Calculated properties

Formula & System & Method & Result \\
\hline
H–He pair (neutral atoms, isolated) & lowest-lying electronic state obtained & scalar-relativistic r2SCAN & highest occupied one-electron energy level at an internuclear separation of 0.6 Å -2.70 eV; highest occupied one-electron energy level at an internuclear separation of 0.7 Å -3.18 eV; highest occupied one-electron energy level at an internuclear separation of 0.8 Å -3.78 eV; highest occupied one-electron energy level at an internuclear separation of 0.9 Å -4.43 eV; highest occupied one-electron energy level at an internuclear separation of 1 Å -5.06 eV; highest occupied one-electron energy level at an internuclear separation of 1.1 Å -5.64 eV \\
P–Ag pair (neutral atoms, isolated) & lowest-lying electronic state obtained & scalar-relativistic r2SCAN & highest occupied one-electron energy level at an internuclear separation of 0.25 Å -7.50 eV; highest occupied one-electron energy level at an internuclear separation of 0.3 Å -7.47 eV; highest occupied one-electron energy level at an internuclear separation of 0.35 Å -7.72 eV; highest occupied one-electron energy level at an internuclear separation of 0.4 Å -7.32 eV; highest occupied one-electron energy level at an internuclear separation of 0.45 Å -6.76 eV; highest occupied one-electron energy level at an internuclear separation of 0.5 Å -6.40 eV \\
an isolated pair of neutral K and Br atoms & lowest electronic state found & scalar-relativistic r2SCAN & highest occupied one-electron energy level at an internuclear separation of 0.5 Å -3.97 eV; highest occupied one-electron energy level at an internuclear separation of 0.6 Å -3.83 eV; highest occupied one-electron energy level at an internuclear separation of 0.7 Å -4.36 eV; highest occupied one-electron energy level at an internuclear separation of 0.8 Å -3.72 eV; highest occupied one-electron energy level at an internuclear separation of 0.9 Å -2.43 eV; highest occupied one-electron energy level at an internuclear separation of 1 Å -2.73 eV \\
Ne–Au pair (neutral atoms, isolated) & lowest-lying electronic state obtained & scalar-relativistic r2SCAN & highest occupied one-electron energy level at an internuclear separation of 0.6 Å -4.33 eV; highest occupied one-electron energy level at an internuclear separation of 0.7 Å -4.37 eV; highest occupied one-electron energy level at an internuclear separation of 0.8 Å -3.41 eV; highest occupied one-electron energy level at an internuclear separation of 0.9 Å -2.80 eV; highest occupied one-electron energy level at an internuclear separation of 1 Å -2.44 eV; highest occupied one-electron energy level at an internuclear separation of 1.1 Å -2.24 eV \\
He–Mg pair (neutral atoms, isolated) & lowest-lying electronic state obtained & scalar-relativistic r2SCAN & highest occupied one-electron energy level at an internuclear separation of 0.6 Å -4.07 eV; highest occupied one-electron energy level at an internuclear separation of 0.7 Å -4.08 eV; highest occupied one-electron energy level at an internuclear separation of 0.8 Å -4.05 eV; highest occupied one-electron energy level at an internuclear separation of 0.9 Å -4.00 eV; highest occupied one-electron energy level at an internuclear separation of 1 Å -3.96 eV; highest occupied one-electron energy level at an internuclear separation of 1.1 Å -3.93 eV \\
Cl–Mn pair (neutral atoms, isolated) & lowest-lying electronic state obtained & scalar-relativistic r2SCAN & highest occupied one-electron energy level at an internuclear separation of 0.2 Å -6.71 eV; highest occupied one-electron energy level at an internuclear separation of 0.25 Å -4.91 eV; highest occupied one-electron energy level at an internuclear separation of 0.3 Å -4.37 eV; highest occupied one-electron energy level at an internuclear separation of 0.35 Å -4.42 eV; highest occupied one-electron energy level at an internuclear separation of 0.4 Å -4.22 eV; highest occupied one-electron energy level at an internuclear separation of 0.45 Å -4.12 eV \\
Sc–Tc pair (neutral atoms, isolated) & lowest-lying electronic state obtained & scalar-relativistic r2SCAN & highest occupied one-electron energy level at an internuclear separation of 2 Å -3.87 eV \\
H–Ca pair (neutral atoms, isolated) & lowest-lying electronic state obtained & scalar-relativistic r2SCAN & highest occupied one-electron energy level at an internuclear separation of 0.25 Å -3.37 eV; highest occupied one-electron energy level at an internuclear separation of 0.3 Å -3.21 eV; highest occupied one-electron energy level at an internuclear separation of 0.35 Å -3.15 eV; highest occupied one-electron energy level at an internuclear separation of 0.4 Å -3.16 eV; highest occupied one-electron energy level at an internuclear separation of 0.45 Å -3.20 eV; highest occupied one-electron energy level at an internuclear separation of 0.5 Å -3.26 eV \\
Sr–Au pair (neutral atoms, isolated) & lowest-lying electronic state obtained & scalar-relativistic r2SCAN & highest occupied one-electron energy level at an internuclear separation of 0.35 Å -4.61 eV; highest occupied one-electron energy level at an internuclear separation of 0.4 Å -3.09 eV; highest occupied one-electron energy level at an internuclear separation of 0.45 Å -2.32 eV; highest occupied one-electron energy level at an internuclear separation of 0.5 Å -2.75 eV; highest occupied one-electron energy level at an internuclear separation of 0.6 Å -3.32 eV; highest occupied one-electron energy level at an internuclear separation of 0.7 Å -3.02 eV \\
Cl–Rh pair (neutral atoms, isolated) & lowest-lying electronic state obtained & scalar-relativistic r2SCAN & highest occupied one-electron energy level at an internuclear separation of 0.25 Å -6.10 eV; highest occupied one-electron energy level at an internuclear separation of 0.3 Å -5.11 eV; highest occupied one-electron energy level at an internuclear separation of 0.35 Å -5.77 eV; highest occupied one-electron energy level at an internuclear separation of 0.4 Å -6.59 eV; highest occupied one-electron energy level at an internuclear separation of 0.45 Å -6.80 eV; highest occupied one-electron energy level at an internuclear separation of 0.5 Å -6.19 eV \\
Ru–Au pair (neutral atoms, isolated) & lowest-lying electronic state obtained & scalar-relativistic r2SCAN & highest occupied one-electron energy level at an internuclear separation of 0.9 Å -4.76 eV; highest occupied one-electron energy level at an internuclear separation of 1 Å -4.90 eV; highest occupied one-electron energy level at an internuclear separation of 1.1 Å -5.07 eV; highest occupied one-electron energy level at an internuclear separation of 1.2 Å -4.95 eV; highest occupied one-electron energy level at an internuclear separation of 1.3 Å -4.41 eV; highest occupied one-electron energy level at an internuclear separation of 1.4 Å -4.32 eV \\
Mo–Rh pair (neutral atoms, isolated) & lowest-lying electronic state obtained & scalar-relativistic r2SCAN & highest occupied one-electron energy level at an internuclear separation of 0.7 Å -4.30 eV; highest occupied one-electron energy level at an internuclear separation of 0.8 Å -3.65 eV; highest occupied one-electron energy level at an internuclear separation of 0.9 Å -4.05 eV; highest occupied one-electron energy level at an internuclear separation of 1 Å -4.18 eV; highest occupied one-electron energy level at an internuclear separation of 1.1 Å -3.58 eV; highest occupied one-electron energy level at an internuclear separation of 1.2 Å -3.64 eV \\
Ti–Cr pair (neutral atoms, isolated) & lowest-lying electronic state obtained & scalar-relativistic r2SCAN & highest occupied one-electron energy level at an internuclear separation of 0.2 Å -3.52 eV; highest occupied one-electron energy level at an internuclear separation of 0.25 Å -3.16 eV; highest occupied one-electron energy level at an internuclear separation of 0.3 Å -4.34 eV; highest occupied one-electron energy level at an internuclear separation of 0.35 Å -4.15 eV; highest occupied one-electron energy level at an internuclear separation of 0.4 Å -3.89 eV; highest occupied one-electron energy level at an internuclear separation of 0.45 Å -3.66 eV \\
Ag–La pair (neutral atoms, isolated) & lowest-lying electronic state obtained & scalar-relativistic r2SCAN & highest occupied one-electron energy level at an internuclear separation of 0.35 Å -2.70 eV; highest occupied one-electron energy level at an internuclear separation of 0.4 Å -3.40 eV; highest occupied one-electron energy level at an internuclear separation of 0.45 Å -5.27 eV; highest occupied one-electron energy level at an internuclear separation of 0.5 Å -5.45 eV; highest occupied one-electron energy level at an internuclear separation of 0.6 Å -4.88 eV; highest occupied one-electron energy level at an internuclear separation of 0.7 Å -4.03 eV \\
Mg–Zr pair (neutral atoms, isolated) & lowest-lying electronic state obtained & scalar-relativistic r2SCAN & highest occupied one-electron energy level at an internuclear separation of 1.8 Å -3.14 eV; highest occupied one-electron energy level at an internuclear separation of 2 Å -3.25 eV; highest occupied one-electron energy level at an internuclear separation of 2.2 Å -3.35 eV; highest occupied one-electron energy level at an internuclear separation of 2.4 Å -3.55 eV; highest occupied one-electron energy level at an internuclear separation of 2.6 Å -3.57 eV \\
Ne–Sn pair (neutral atoms, isolated) & lowest-lying electronic state obtained & scalar-relativistic r2SCAN & highest occupied one-electron energy level at an internuclear separation of 0.2 Å -7.76 eV; highest occupied one-electron energy level at an internuclear separation of 0.25 Å -7.65 eV; highest occupied one-electron energy level at an internuclear separation of 0.3 Å -7.38 eV; highest occupied one-electron energy level at an internuclear separation of 0.35 Å -6.59 eV; highest occupied one-electron energy level at an internuclear separation of 0.4 Å -5.45 eV; highest occupied one-electron energy level at an internuclear separation of 0.45 Å -4.89 eV \\
Ba–Bi pair (neutral atoms, isolated) & lowest-lying electronic state obtained & scalar-relativistic r2SCAN & highest occupied one-electron energy level at an internuclear separation of 1.5 Å -2.07 eV; highest occupied one-electron energy level at an internuclear separation of 1.6 Å -2.86 eV; highest occupied one-electron energy level at an internuclear separation of 1.8 Å -2.84 eV; highest occupied one-electron energy level at an internuclear separation of 2 Å -2.68 eV; highest occupied one-electron energy level at an internuclear separation of 2.2 Å -3.09 eV; highest occupied one-electron energy level at an internuclear separation of 2.4 Å -3.51 eV \\
Co–I pair (neutral atoms, isolated) & lowest-lying electronic state obtained & scalar-relativistic r2SCAN & highest occupied one-electron energy level at an internuclear separation of 0.3 Å -3.29 eV; highest occupied one-electron energy level at an internuclear separation of 0.35 Å -3.79 eV; highest occupied one-electron energy level at an internuclear separation of 0.4 Å -4.37 eV; highest occupied one-electron energy level at an internuclear separation of 0.45 Å -7.07 eV; highest occupied one-electron energy level at an internuclear separation of 0.5 Å -7.18 eV; highest occupied one-electron energy level at an internuclear separation of 0.6 Å -6.96 eV \\
isolated O⁰–O⁰ atom pair & lowest-lying electronic state obtained & scalar-relativistic r2SCAN & highest occupied one-electron energy level at an internuclear separation of 0.07 Å -7.82 eV; highest occupied one-electron energy level at an internuclear separation of 0.1 Å -7.39 eV; highest occupied one-electron energy level at an internuclear separation of 0.125 Å -7.19 eV; highest occupied one-electron energy level at an internuclear separation of 0.15 Å -6.64 eV; highest occupied one-electron energy level at an internuclear separation of 0.2 Å -6.00 eV; highest occupied one-electron energy level at an internuclear separation of 0.25 Å -5.76 eV \\
He–Ag pair (neutral atoms, isolated) & lowest-lying electronic state obtained & scalar-relativistic r2SCAN & highest occupied one-electron energy level at an internuclear separation of 2.2 Å -4.62 eV; highest occupied one-electron energy level at an internuclear separation of 2.4 Å -4.72 eV; highest occupied one-electron energy level at an internuclear separation of 2.6 Å -4.79 eV; highest occupied one-electron energy level at an internuclear separation of 2.8 Å -4.83 eV \\
Li–Cl pair (neutral atoms, isolated) & lowest-lying electronic state obtained & scalar-relativistic r2SCAN & highest occupied one-electron energy level at an internuclear separation of 0.6 Å -4.95 eV; highest occupied one-electron energy level at an internuclear separation of 0.7 Å -4.60 eV; highest occupied one-electron energy level at an internuclear separation of 0.8 Å -4.29 eV; highest occupied one-electron energy level at an internuclear separation of 0.9 Å -3.86 eV; highest occupied one-electron energy level at an internuclear separation of 1 Å -3.90 eV; highest occupied one-electron energy level at an internuclear separation of 1.1 Å -4.77 eV \\
V–Au pair (neutral atoms, isolated) & lowest-lying electronic state obtained & scalar-relativistic r2SCAN & highest occupied one-electron energy level at an internuclear separation of 2.2 Å -4.33 eV \\
Tc–W pair (neutral atoms, isolated) & lowest-lying electronic state obtained & scalar-relativistic r2SCAN & highest occupied one-electron energy level at an internuclear separation of 0.8 Å -3.58 eV; highest occupied one-electron energy level at an internuclear separation of 0.9 Å -3.58 eV; highest occupied one-electron energy level at an internuclear separation of 1 Å -3.48 eV; highest occupied one-electron energy level at an internuclear separation of 1.1 Å -3.40 eV; highest occupied one-electron energy level at an internuclear separation of 1.2 Å -3.45 eV; highest occupied one-electron energy level at an internuclear separation of 1.3 Å -3.49 eV \\
an isolated pair of neutral Be and Pd atoms & lowest electronic state found & scalar-relativistic r2SCAN & highest occupied one-electron energy level at an internuclear separation of 1.5 Å -5.55 eV; highest occupied one-electron energy level at an internuclear separation of 1.6 Å -5.46 eV \\